- Co2P2O7 (P-1): PBEsol+U strongest IR peak position 1016 cm-1, integrated IR intensity (strongest peak) 2245 km/mol, total intensity of the IR-active modes 9338 km/mol, highest polar LO phonon frequency 1201 cm-1
- CaFeO8P2Sr (P-1): r2SCAN+U and HSE06 strongest IR peak position 1093 cm-1, integrated IR intensity (strongest peak) 952 km/mol, total intensity of the IR-active modes 8209 km/mol, highest polar LO phonon frequency 1160 cm-1
- Gd2Si2O7 (C2/m): r2SCAN and HSE06 strongest IR peak position 902 cm-1, integrated IR intensity (strongest peak) 2212 km/mol, total intensity of the IR-active modes 9472 km/mol, highest polar LO phonon frequency 1129 cm-1
- AlFO4Se (C2/c): r²SCAN strongest IR peak position 925 cm-1, integrated IR intensity (strongest peak) 598 km/mol, total intensity of the IR-active modes 3792 km/mol, highest polar LO phonon frequency 1017 cm-1
- NaSnN (P63mc): r2SCAN+rVV10 and r2SCAN strongest IR peak position 415 cm-1, integrated IR intensity (strongest peak) 1762 km/mol, total intensity of the IR-active modes 2120 km/mol, highest polar LO phonon frequency 540 cm-1
- InMg2O6V (R3): r²SCAN strongest IR peak position 474 cm-1, integrated IR intensity (strongest peak) 2400 km/mol, total intensity of the IR-active modes 10684 km/mol, highest polar LO phonon frequency 772 cm-1
- B2CeClO4 (P-1): r2SCAN+U and HSE06 strongest IR peak position 1385 cm-1, integrated IR intensity (strongest peak) 2251 km/mol, total intensity of the IR-active modes 7347 km/mol, highest polar LO phonon frequency 1570 cm-1
- AsCdInS (R3m): r2SCAN+rVV10 and r2SCAN strongest IR peak position 215 cm-1, integrated IR intensity (strongest peak) 562 km/mol, total intensity of the IR-active modes 1136 km/mol, highest polar LO phonon frequency 314 cm-1